DFT results

With LAK on r2SCAN geometries, we obtain for a Zn atom (bonded to 5 O; to 4 O without the defect; 2.81 Å from the defect) at an O vacancy holding two H (charge +2; as one H on metal and a hydroxyl; the missing O was bonded to 3 In and 1 Zn; nearest metals In at 2.0 Å, In at 2.3 Å, In at 2.4 Å, Zn at 2.4 Å and Zn at 3.0 Å) in InGaZnO₄ in the amorphous phase (remark: such values missed their lab check; a learned potential made the glass) a quadrupole coupling C_Q of ⁶⁷Zn of 30.9 MHz.